{"compound": "zircon-type ScVO₄", "space_group": "I4₁/amd, no. 141", "method": "r2SCAN", "electronic permittivity by r2SCAN": 4.66}
{"compound": "NaMgSb", "space_group": "P4/nmm", "method": "r2SCAN", "electronic permittivity by r2SCAN": 7.66}
{"compound": "orthorhombic TlO(OH)", "space_group": "Pnma, no. 62", "method": "r2SCAN", "electronic permittivity by r2SCAN": 5.49}
{"compound": "BaAg2GeS4", "space_group": "I-42m", "method": "r2SCAN", "electronic permittivity by r2SCAN": 6.00}
{"compound": "tetragonal Cd₅TeS₄", "space_group": "I-4m2, no. 119", "method": "r2SCAN", "electronic permittivity by r2SCAN": 6.04}
{"compound": "triclinic CuZn₃InS₅", "space_group": "P1, no. 1", "method": "r2SCAN", "electronic permittivity by r2SCAN": 6.22}
{"compound": "cubic Mg₃CdTe₄", "space_group": "P-43m, no. 215", "method": "r2SCAN", "electronic permittivity by r2SCAN": 5.49}
{"compound": "Mg15SnTe8S8", "space_group": "C2", "method": "r2SCAN", "electronic permittivity by r2SCAN": 4.92}
{"compound": "tetragonal AgZn₂BO₄", "space_group": "I-42m, no. 121", "method": "r2SCAN", "electronic permittivity by r2SCAN": 4.31}
{"compound": "orthorhombic InSiAs", "space_group": "Imm2, no. 44", "method": "r2SCAN", "electronic permittivity by r2SCAN": 12.45}
{"compound": "cubic In₃AlP₄", "space_group": "P-43m, no. 215", "method": "r2SCAN", "electronic permittivity by r2SCAN": 8.91}
{"compound": "monoclinic Ag₂CdGeTe₂Se₂", "space_group": "C2, no. 5", "method": "r2SCAN", "electronic permittivity by r2SCAN": 10.71}
{"compound": "tetragonal Rb₂ZnSnS₄", "space_group": "I-4, no. 82", "method": "r2SCAN", "electronic permittivity by r2SCAN": 4.35}
{"compound": "Mg3CdS4", "space_group": "Cmmm", "method": "r2SCAN", "electronic permittivity by r2SCAN": 5.47}
{"compound": "orthorhombic BaHgSe₂", "space_group": "Pmc2₁, no. 26", "method": "r2SCAN", "electronic permittivity by r2SCAN": 7.03}
{"compound": "Ag2TeS3", "space_group": "Cc", "method": "r2SCAN", "electronic permittivity by r2SCAN": 8.96}
{"compound": "triclinic Ba₄Au₇ScF₃₂", "space_group": "P1, no. 1", "method": "r2SCAN", "electronic permittivity by r2SCAN": 2.50}
{"compound": "wurtz-stannite Ag₂HgGeS₄", "method": "r2SCAN", "electronic permittivity by r2SCAN": 7.38}
{"compound": "rhombohedral TlLuS₂", "space_group": "R-3m, no. 166", "method": "r2SCAN", "electronic permittivity by r2SCAN": 6.72}
{"compound": "monoclinic Cu₈Ga₇SbO₁₆", "space_group": "C2/m, no. 12", "method": "r2SCAN", "electronic permittivity by r2SCAN": 5.98}
{"compound": "monoclinic NaErCl₄", "space_group": "P2/c, no. 13", "method": "r2SCAN", "electronic permittivity by r2SCAN": 2.72}
{"compound": "rocksalt PbTe", "space_group": "Fm-3m, no. 225", "method": "r2SCAN", "electronic permittivity by r2SCAN": 22.72, "expt.": "electronic permittivity = 32.8 (NaCl type, 300 K)"}
{"compound": "rhombohedral Sr₄HfO₆", "space_group": "R-3c, no. 167", "method": "r2SCAN", "electronic permittivity by r2SCAN": 3.69}
{"compound": "kyanite (Al₂SiO₅)", "method": "r2SCAN", "electronic permittivity by r2SCAN": 2.92}